1. ScGaN2O8 in P-4: PBEsol (remark: doubtful) directionally averaged hole effective mass (harmonic mean) 5.792 m_0
2. Mg₄HfSiO₈ in C2/m, no. 12: PBE unit-cell parameter a 10.44 Å, lattice constant b 5.971 Å, lattice parameter c 6.022 Å, density 4.675 g/cm³, average distance from each atom to its closest neighbor 1.913 Å, angle between the a and c axes of the conventional cell 125.2 deg
3. PtSTe in Cm, no. 8: PET-OMat-S (machine-learned potential) formation enthalpy -0.23 eV atom⁻¹
4. TlPbI2Br in P4/mmm: BLYP V/N 52.2 A^3/atom
5. Fe3PtNi in P4mm: PBEsol mean density of states in a window of roughly ±0.2 eV centred on EF 0.866 states/eV per atom, spin polarization near the Fermi level -42.13 %, largest on-site spin moment 2.818 μB
6. PdNi₃Si₄ in Pm, no. 6, +1.5% equibiaxial strain in (100): PBE mean density of states in a window of roughly ±0.2 eV centred on EF 0.306 states/eV per atom, strain energy per atom 4.820 meV atom⁻¹, ⟨σ∥⟩ (tension positive) 3.890 GPa
7. MoCo₂B₄ in Immm, no. 71, +1.5% equibiaxial strain in (010): PBEsol mean density of states in a window of roughly ±0.2 eV centred on EF 0.272 states/eV per atom, strain energy per atom 6.716 meV atom⁻¹, ⟨σ∥⟩ (tension positive) 9.162 GPa
8. Mn₃Co₃Sn₂ in P4mm, no. 99: PBEsol (remark: not the ground state) magnetic moment 1.35 μ_B/atom
9. YSc₂InN₄ in P2/m, no. 10, +2.4% equibiaxial strain in (001): HSE06 calculated bandgap 1.81 eV
10. ZrNbN2 in P-6m2, +4.5% uniaxial strain along [11-20]: PBE lattice parameter c 5.529 Å, density 7.564 g/cm³, average distance from each atom to its closest neighbor 2.214 Å, min. Zr–1NN distance 2.272 Å, maximum first-shell bond length around zirconium 2.321 Å, ⟨ε⊥⟩ -1.004 %
11. Ru3O in P-31c: PET-OMAD-S (machine-learned potential) lowest ω_opt(Γ) (< 0 if imaginary) 51.77 cm^-1
12. Pt₃Pd₂Ni₂ in R3m, no. 160: PBEsol mean density of states in a window of roughly ±0.2 eV centred on EF 1.688 states/eV per atom, spin polarization near the Fermi level -47.01 %, largest on-site spin moment 0.866 μB
13. WMoO4 in Cm: LDA V/N 10.8 A^3/atom
14. WP in P-6m2, -2% uniaxial strain along [11-20]: PBE unit-cell parameter a 3.244 Å, lattice parameter c 3.229 Å, density 12.28 g/cm³, average distance from each atom to its closest neighbor 2.460 Å, min. W–1NN distance 2.460 Å, maximum first-shell bond length around tungsten 2.471 Å; vs experiment: unstrained WP (MnP type, Pnma): density 12.06 g/cm³ (direct density measurement)
15. LiAlSn₂O₆ in Pmm2, no. 25: rigid-ion Morse (force field) lowest ω_opt(Γ) (< 0 if imaginary) -293.3 cm^-1
16. Na2PtO6 in R-3, at 6 GPa: HSE06@PBE calculated bandgap 3.12 eV
17. Pd2GeSi in P21, on the lattice of Ni2GeSi: PBE+rVV10L mean density of states in a window of roughly ±0.2 eV centred on EF 0.258 states/eV per atom
18. Mg₂TiSnO₆ in R3, no. 146, -2.4% equibiaxial strain in (101̄0): LDA+U calculated bandgap 3.24 eV
19. YSc₅N₆ in P2/m, no. 10: HSE06 calculated bandgap 0.86 eV
20. CaTeO₄ in Cmcm, no. 63: MACE-MPA-0 (machine-learned potential) formation enthalpy -1.83 eV atom⁻¹
21. TiCo₂PtSi₄ in Pm, no. 6, -2% strain applied along the [100] axis: PBE maximum first-shell bond length around platinum 2.905 Å, ⟨ε⊥⟩ 1.089 %
22. SnSi₂Ge₃ in P3m1, no. 156, +3% equibiaxial strain in (0001): LDA mean density of states in a window of roughly ±0.2 eV centred on EF 0.048 states/eV per atom
23. FeNbTe₄ in Pm, no. 6, -1.5% equibiaxial strain in (001): rev-vdW-DF2 V/N 24.1 A^3/atom
24. InAlP₂ in P3m1, no. 156: PBEsol B0 76 GPa